Formula  Theory  ε_∞
beta-Na2ThF6  r²SCAN  2.31